Formula & Symmetry & Theory & ΔEf [eV per atom] \\
\hline
La2Ti2SiO9 & C2/m & DFT (r2SCAN) & -3.52 \\
Th2Al & I4/mcm & DFT (r2SCAN) & -0.26 \\
Y2Ge & Cmcm & DFT (r2SCAN) & -0.75 \\
La2GeAs & Cmcm & DFT (r2SCAN) & -1.37 \\